Simulation summary

According to LDA, wz-AlN with a cation-site Gd concentration of 8.33% ((0001)-oriented film at +1% biaxial strain, single Al₄₄Gd₄N₄₈ special quasirandom structure) (remark: not checked against measurements) has a static dielectric constant perpendicular to c at fixed strain of 9.05 and an ε_zz (static, z ∥ c) at constant strain of 11.02.

According to PBEsol, wz-AlN with a cation-site Sc concentration of 8.33% ((0001)-oriented film at 0% biaxial strain, single Al₄₄Sc₄N₄₈ special quasirandom structure) (remark: not checked against measurements) has a static dielectric constant perpendicular to c at fixed strain of 8.70 and an ε_zz (static, z ∥ c) at constant strain of 10.67.

According to HSE06, B4 Zn₀.₆₇Mg₀.₃₃O with 4.17 uncompensated O vacancies per 100 O sites (unstressed, disorder represented by a single Zn₃₂Mg₁₆O₄₆ quasirandom cell) (remark: not checked against measurements) has a static dielectric constant perpendicular to c at fixed strain of 7.78 and an ε_zz (static, z ∥ c) at constant strain of 8.84.

At the HSE06 level, wz-AlN with a cation-site In concentration of 4.17% (unstressed, disorder represented by a single Al₄₆In₂N₄₈ quasirandom cell) shows a static dielectric constant perpendicular to c at fixed strain of 7.87 and an ε_zz (static, z ∥ c) at constant strain of 9.28.

At the HSE06 level, wurtzite GaN with Sc on 58.3% of the cation sites (stress-free, one quasi-random Sc28Ga20N48 cell) (remark: not checked against measurements) shows a static dielectric constant perpendicular to c at fixed strain of 10.92 and an ε_zz (static, z ∥ c) at constant strain of 17.94.

According to PBEsol, wurtzite AlN with Y on 8.33% of the cation sites (stress-free, one quasi-random Al44Y4N48 cell) has a static dielectric constant perpendicular to c at fixed strain of 8.97 and an ε_zz (static, z ∥ c) at constant strain of 10.96.

According to LDA, wurtzite AlN alloyed with Zn and Si at 16.7% and 16.7% of the cation sites, respectively ((0001)-oriented film at -1% biaxial strain, single Al₃₂Zn₈Si₈N₄₈ special quasirandom structure) (remark: not checked against measurements) has a static dielectric constant perpendicular to c at fixed strain of 8.65 and an ε_zz (static, z ∥ c) at constant strain of 9.88.

At the HSE06 level, wz-GaN with a cation-site Yb concentration of 16.7% (unstressed, disorder represented by a single Ga₄₀Yb₈N₄₈ quasirandom cell) (remark: not checked against measurements) shows a static dielectric constant perpendicular to c at fixed strain of 9.85 and an ε_zz (static, z ∥ c) at constant strain of 11.62.

According to LDA, zirconium-doped wurtzite Al₀.₇₅Sc₀.₂₅N (6.25% of the cation sites) with 2.08% compensating cation vacancies ((0001)-oriented film at 0% biaxial strain, single Al₃₂Sc₁₂Zr₃N₄₈ special quasirandom structure) (remark: not checked against measurements) has a static dielectric constant perpendicular to c at fixed strain of 10.03 and an ε_zz (static, z ∥ c) at constant strain of 15.95.

At the r²SCAN+rVV10 level, wz-GaN with a cation-site La concentration of 33.3% ((0001)-oriented film at -3% biaxial strain, single Ga₃₂La₁₆N₄₈ special quasirandom structure) (remark: not checked against measurements) shows a static dielectric constant perpendicular to c at fixed strain of 17.09 and an ε_zz (static, z ∥ c) at constant strain of 20.14.

At the LDA level, wurtzite GaN alloyed with Sr and Sn at 12.5% and 12.5% of the cation sites, respectively (unstressed, disorder represented by a single Ga₃₆Sr₆Sn₆N₄₈ quasirandom cell) (remark: not checked against measurements; the gap is narrow, which makes responses unsure) shows a static dielectric constant perpendicular to c at fixed strain of 11.92 and an ε_zz (static, z ∥ c) at constant strain of 12.94.

At the PBEsol level, wz-AlN with a cation-site Sc concentration of 16.7% (unstressed, disorder represented by a single Al₄₀Sc₈N₄₈ quasirandom cell) shows a static dielectric constant perpendicular to c at fixed strain of 9.14 and an ε_zz (static, z ∥ c) at constant strain of 11.66.

According to r2SCAN, wurtzite Al0.67Sc0.33N with Mg on 8.33% of the cation sites and O on 8.33% of the anion sites (stress-free, one quasi-random Al28Sc16Mg4N44O4 cell) has a static dielectric constant perpendicular to c at fixed strain of 9.32 and an ε_zz (static, z ∥ c) at constant strain of 14.18.

At the LDA level, wz-AlN with a cation-site B concentration of 4.17% ((0001)-oriented film at +3% biaxial strain, single Al₄₆B₂N₄₈ special quasirandom structure) (remark: not checked against measurements) shows a static dielectric constant perpendicular to c at fixed strain of 8.91 and an ε_zz (static, z ∥ c) at constant strain of 10.39.

At the r2SCAN level, w-Al₀.₆₇Sc₀.₃₃N:(Mg,O) with Mg substituting 4.17% of cations and O substituting 4.17% of anions (unstressed, disorder represented by a single Al₃₀Sc₁₆Mg₂N₄₆O₂ quasirandom cell) shows a static dielectric constant perpendicular to c at fixed strain of 9.35 and an ε_zz (static, z ∥ c) at constant strain of 13.66.

According to PBEsol, wurtzite GaN with Zn on 6.25% of the cation sites and compensating vacancies on 2.08% of the N sites (unstressed, disorder represented by a single Ga₄₅Zn₃N₄₇ quasirandom cell) (remark: not checked against measurements) has a static dielectric constant perpendicular to c at fixed strain of 10.47 and an ε_zz (static, z ∥ c) at constant strain of 11.39.